First-principles data

Within rev-vdW-DF2, SiI2N(CH3)2 adsorbed on Mo/Si-terminated tetragonal MoSi2(110) (remark: an adsorbate has partly split; some starts fell apart, so it may be short-lived) is found to have a q_Bader(ads) of -0.41 e, a change in work function due to adsorption of one adsorbate per 1.25 nm² of -0.27 eV and a top harmonic vibrational frequency of the adsorbed species of 3027 1/cm. Within r2SCAN+rVV10, the system of one H2S molecule and an unsupported graphene layer with a naphthalene-like C10 unit cut out and each of the 8 rim atoms functionalized with one H (at the transition state for passing through) (remark: a lower path may be missing) is found to have a 7th highest harmonic frequency from the guest-only partial Hessian of 156 1/cm. a dangling bond of Ge3≡Ge• type near the Ge(001)/HfO2 interface (0.7 Å into the Ge from interface 2, the lower (001) face of Ge against HfO2, total charge 0, reaction: Ge-H + H2O → Ge-OH + H2) was studied in RPBE (remark: one path at one site in one model; may include a change elsewhere in the stack; not checked against measurements), where its forward activation energy equals 1.06 eV, its Ea,rev equals 1.79 eV and its total-energy change from initial to final state equals -0.73 eV. A barium-on-hafnium substitution next to a sulfur-on-oxygen substitution (Ba_Hf–S_O) in m-HfO2 (charge +2, on the O site with 3 Hf at 2.04 to 2.14 Å, atom: S with 2 O at 1.65 to 1.66 Å, 4 Hf at 2.47 to 3.31 Å and 1 Ba at 3.14 Å, part of the defect) was studied in r2SCAN ΔSCF (remark: such values missed their lab check, which had only other elements), where its S 2p XPS chemical shift vs. S on the O site (q = 0) equals 4.93 eV, its initial-state S 2p binding-energy shift with respect to the S_O defect with charge 0 equals 4.73 eV and its final-state contribution to the S 2p core-level shift relative to S on the O site in charge state 0 equals 0.20 eV. Within HISS, an O vacancy near the interfaces of ZrO2 over SiO2 on Si(001) (2.3 Å into the amorphous SiO2 from interface 3, the second interface of SiO2 with ZrO2, at a site bonded to 2 Si, Fermi level at the VBM of Si, against O2 molecules) (remark: one site in one model; not checked against measurements) is found to have an E_f (q = 0) of 6.05 eV. A C atom (in CH3; bonded to 3 H, and to Si of the surface) of reacted InMe3 (split into C2H6BrIn (with Br from the slab, with no bond to the surface) and CH3 (on Si)) on Si(100)-(2×1) with the dangling bond of every dimer atom saturated by one Br (coverage 0.85 per nm²) was studied in r2SCAN ΔSCF on r2SCAN+rVV10 geometries (remark: its lab check passed, but had no case like this; other products may be lower), where its BE(C 1s) relative to E_vac of the surface prior to adsorption (single-line experimental calibration) equals 288.53 eV. The etch step (*Ge)(*Si)SiH2 → the surface without it + SiH2(g) (SiH2 leaving; once the site has reacted with 1 H2) on (2×1)-reconstructed Si0.5Ge0.5(100) surface with each dimer atom terminated by one hydrogen atom (at the Si that starts bonded to H at 1.49, H at 1.49, Si at 2.35 and Ge at 2.39 Å, whose 2.39 Å bond breaks, whose 2.35 Å bond breaks, 1.22 nm² cell) was studied in r2SCAN+rVV10 (remark: this method missed its lab check on desorption; one random arrangement of the alloy), where its reaction energy for infinitely separated products equals 4.79 eV. An O atom (bonded to 1 In and 2 Ga; 2.59 Å from the defect) at interstitial H (charge -1; as H on metal; nearest metals Ga at 1.7 Å, Ga at 1.9 Å, In at 3.3 Å, Ga at 3.4 Å and Ga at 3.4 Å) in indium gallium oxide (amorphous, 1 In per 2 Ga) was studied in r2SCAN (remark: not checked against measurements; a learned potential made the glass; usually not the lowest form at this charge; without the cell's charged background, about 0.2 eV higher per unit of positive charge; with the core hole its sign may differ), where its initial-state contribution to the O 1s binding energy shift from the average over O atoms in the defect-free film equals -0.18 eV and its O 1s BE shift (initial state only, same atom, defective minus pristine) equals -0.30 eV. Within HSE06 on r2SCAN geometries, an In atom (bonded to 5 O; 3.88 Å from the defect) at an O vacancy holding one H (charge -1; as H on metal; the missing O was bonded to 2 In and 2 Ga; nearest metals Ga at 1.6 Å, In at 2.1 Å, Ga at 2.2 Å, In at 2.8 Å and Zn at 3.4 Å) in amorphous In-Ga-Zn oxide (In:Ga:Zn = 3:2:1) (remark: such values missed their lab check, which had only other elements; a learned potential made the glass; it may ionize in a larger cell; metals trap two of the electrons, and in HSE06 such forms are almost never as stable as charge +1) is found to have a C_Q(¹¹⁵In) of 166 MHz. Within RPBE, a single Bi adatom at a close-packed step of Ir(100) (remark: the same calculation in r2SCAN+rVV10 missed its lab check on barriers) is found to have an Ea for hopping on the upper terrace of 0.843 eV, a barrier to adatom hopping along the ascending step edge, on the lower terrace side of 0.479 eV, an interlayer hopping barrier Ea, upper step edge → lower terrace of 1.095 eV and an Ehrlich–Schwöbel barrier via hopping (saddle-point energy at the step minus that on the terrace) of 0.221 eV. Within HISS, N on O's site next to interstitial Li in α-quartz SiO2 (space group P3221) (net spin 1 μB at charge +1 and 0 μB at charge 0) (remark: such values missed their lab check) is found to have a FWHM at 0 K of the luminescence from electron capture by a centre of charge +1 of 0.73 eV and an emission linewidth at 0 K for hole capture by the 0 charge state of 0.73 eV. An iron-on-aluminum substitution (Fe_Al) in RhAl (space group Pm-3m) (rich limits set by the pure elements or spontaneous vacancies, ignoring other compounds) was studied in optB86b-vdW on r2SCAN geometries (remark: not checked against measurements), where its Fe impurity formation energy in the Rh-rich limit, referenced to bulk Fe equals -0.11 eV and its Fe impurity formation energy in the Al-rich limit, referenced to bulk Fe equals 1.62 eV. Within r2SCAN, NbAl3 (space group I4/mmm) (D022 structure, in tension along [001], other stresses relaxed) is found to have a smallest Christoffel matrix eigenvalue ρv² over all directions at 12.5% tensile strain of 46.2 GPa and a smallest Christoffel matrix eigenvalue ρv² over all directions at 15% tensile strain of 38.2 GPa. Within harmonic transition-state theory on RPBE//rev-vdW-DF2, the reaction HI* → H* + I* on Ru(0001) precovered with 1.9 (MeCp) per nm² (1.59 nm² cell) (remark: any barrier to entering the layer is left out) is found to have a log10(reaction probability per collision from the gas) at 300 °C, site blocking by the layer ignored of -3.8. An N atom (bonded to N, and to Ti of the surface) of intact adsorbed N2O on pristine anatase TiO2(101) (coverage 0.86 per nm²) was studied in r2SCAN ΔSCF on r2SCAN+rVV10 geometries (remark: not checked against measurements), where its initial-state N 1s CLS vs N bonded to N in N2O(g) equals 0.77 eV. an excess fluorine atom in a-Ti47N33O20 (mean over cells, without zero-point energy) was studied in PBEsol on rescaled r2SCAN geometries (remark: not checked against measurements; a site's energy may be too low, if the glass itself settled; a most stable site has a host atom moved to another place, and a lower one may have been missed; the glass itself settled at a site, which makes this unsure; a cell of the glass isn't fully settled; a learned potential made the glass), where its solution energy per atom at the most stable site relative to F2 gas equals -4.75 eV.